Computed values

Within rev-vdW-DF2//r2SCAN+rVV10, the reaction O-SiH2(NEt2)* + O → O-SiH(NEt2)* + OH (hydrogen abstraction by a radical; following O-H* + SiH2(NEt2)2 → O-SiH2(NEt2)* + HNEt2; the grafted Si is bonded to one O of the surface) on α-cristobalite SiO2(101) with 4.9 single silanols per nm² (1.63 nm² cell) (remark: not checked against measurements; a lower path may exist; a spin crossing wasn't calculated; the path was followed in a higher electronic state; the saddle may be that of another motion) is found to have a barrier height referenced to the adsorbed state of 0.00 eV, a transition-state energy relative to the separated reactants of -0.19 eV, an Eb,rev referenced to the adsorbed products of 6.45 eV and an overall reaction barrier, maximum energy rise from any state to a subsequent state, including product desorption of 6.01 eV.
The etch step (*C)3Si(OH) + HCl(g) → (*C)2SiCl(OH) + *CH (HCl breaking the Si-C back bond) on OH-covered 4H-SiC(0001) (one OH on each outermost Si) (0.98 nm² cell) was studied in r2SCAN+rVV10 (remark: this method missed its lab check on barriers; on the hexagonally stacked one of this polytype's two terraces), where its E_act (adsorbed reactants → TS) equals 3.76 eV, its transition-state energy relative to the separated reactants equals 3.41 eV and its reverse barrier equals 0.66 eV.
Within DFT (PBEsol), a stack of amorphous HfO2 and amorphous SiO2 between TiN(001) electrodes with 1.7 more O per nm² (remark: one small model of the interface) is found to have an areal density of electrons transferred to the electrode (Bader) of -2.23 per nm².
Within PBE0-D3(BJ)/SMD//B3LYP-D4 with no outer waters, the aqueous conversion of [TeCl4(H2O)2] (octahedral, singlet) to [TeCl4(H2O)] (square pyramidal, singlet) (balanced by liquid water) (remark: not checked against measurements) is found to have a standard Gibbs energy difference (products − reactants) at 25 °C of -2.3 kJ/mol.
Within RPBE//rev-vdW-DF2, the cleavage of adsorbed SiI3CH3 into adsorbed SiI2CH3 and one I adatom on the Si-terminated (021) face of TiSi2 in the C49 structure (lattice constants ordered a < c < b) is found to have an ETS relative to the gas-phase reactant of 0.66 eV.
Within a collision-limit estimate on ωB97M-V//PBE0-D3(BJ), the gas-phase reaction Ir(tfac)3 → Ir(tfac)2 + tfac (tfac: trifluoroacetylacetonato) (remark: not checked against measurements) is found to have a maximum possible log10 k∞ at 200 °C, k∞ in s⁻¹ of -14.1, a maximum possible log10 k∞ at 300 °C, k∞ in s⁻¹ of -7.8 and a maximum possible log10 k∞ at 400 °C, k∞ in s⁻¹ of -3.4.
Within HSE06 on r2SCAN+rVV10 geometries, Hf0.5Zr0.5O2:Ba (3.12 cat%) in the monoclinic P21/c phase with compensating V_O on 1.56% of sites (clamped to the polar phase's (001) plane at 0% biaxial strain, in its own lowest orientation, one quasi-random Zr16Hf15BaO63 cell) (remark: not checked against measurements) is found to have a theoretical energy band gap (counting any defect levels) of 5.40 eV.
Within HISS, a Hg atom occupying a Zr lattice site in monoclinic ZrO2 (P21/c) (net spin 0 μB at charge 0 and 1 μB at charge -1, in a metastable form at charge 0) (remark: a lower electronic state was found; one charge is never the lowest (negative U); such values missed their lab check) is found to have an emission FWHM at 0 K for electron capture in charge state 0 of 0.55 eV.
Within DFT (LDA), layered hexagonal Al0.75Sc0.25N (layers constrained to be planar) co-doped with 8.33% Zn on the cation sublattice and 8.33% O on the anion sublattice (stress-free, one quasi-random Al32Sc12Zn4N44O4 cell) (remark: not checked against measurements) is found to have an energy relative to the wurtzite phase of 90.0 meV per formula unit.
polar orthorhombic ZrO2 containing Ce on 12.5% of the cation sites in a planar arrangement, adjacent cation planes normal to the b axis being filled in turn (stress-free, Zr28Ce4O64 cell, uniform polarization reversal with oxygen crossing the cation planes, through Pbcm) was studied in DFT (r2SCAN) (remark: not checked against measurements), where its energy barrier for polarization reversal equals 142.8 meV per formula unit, its ΔE between final and initial polarization states, E_final − E_initial, with dopants kept on their original sites equals -0.2 meV per formula unit and its spontaneous polarisation along c, taken as half the switched charge equals 73.4 μC/cm2.
the gas-phase dissociation GaMe2(CH2Ph)⁺ → GaMe2⁺ + CH2Ph was studied in ωB97M-V//ωB97X-D3(BJ) (remark: not checked against measurements), where its fragmentation energy at 0 K equals 1.22 eV.
the aqueous conversion of [ZrF(OH)(H2O)6]²⁺ (dodecahedral, singlet) to [ZrF(OH)(H2O)5]²⁺ (pentagonal bipyramidal, singlet) (balanced by liquid water) was studied in r2SCAN-D4/SMD//B3LYP-D4 with no outer waters (remark: not checked against measurements), where its standard Gibbs energy difference (products − reactants) at 25 °C equals -8.6 kJ/mol.
the gas-phase dissociation Co(EtCp)⁺ → Co⁺ + EtCp was studied in ωB97M-V//ωB97X-D3(BJ) (remark: not checked against measurements; unsure, as CCSD(T) disagrees), where its fragmentation energy at 0 K equals 3.69 eV.
iridium interstitial in amorphous W36Si14N50 (relaxed from the largest voids, mean over sites) was studied in DFT (r2SCAN) (remark: a learned potential made the glass), where its QTAIM charge of Ir at the saddle point of the hop with the smallest migration barrier equals -0.58 e, its atoms-in-molecules (AIM) volume of Ir at the saddle of the easiest diffusion jump equals 21.3 Å3, its local moment on the Ir atom at the top of the lowest migration barrier equals 0.0 μ_B and its dNN(Ir) at the saddle point of the lowest-barrier hop equals 2.12 Å.
The reaction HfCp(NMe2)3 → C11H22HfN3* + H* (by C-H scission; HfCp(NMe2)3 = (cyclopentadienyl)tris(dimethylamido)hafnium) at a full inhibitor layer of 1,2,4-triazole (bound by triazole → C2H3N3*; 2.7 per nm²) on bare W(110) (1.48 nm² cell, gas at 10 Pa) was studied in transition-state theory on rev-vdW-DF2//r2SCAN+rVV10 (remark: not checked against measurements; a product has no bond to the surface, and might desorb; assumes that the H is carried off; with estimated vibrations), where its common logarithm of the net per-site reaction rate in s⁻¹ at 150 °C, competition from other reactions ignored equals -3.4, its common logarithm of the net per-site reaction rate in s⁻¹ at 250 °C, competition from other reactions ignored equals -4.1 and its common logarithm of the net per-site reaction rate in s⁻¹ at 350 °C, competition from other reactions ignored equals -4.5.
A Ga atom (bonded to 4 O; 3.11 Å from the defect) at an O vacancy holding two H (charge +2; as one H on metal and a hydroxyl; the missing O was bonded to 3 In and 1 Zn; nearest metals Zn at 1.7 Å, In at 2.2 Å, In at 2.3 Å, In at 2.5 Å and Zn at 3.0 Å) in amorphous InGaZnO4 was studied in LAK on r2SCAN geometries (remark: such values missed their lab check; a learned potential made the glass), where its ⁷¹Ga NMR quadrupolar coupling parameter C_Q equals -18.6 MHz.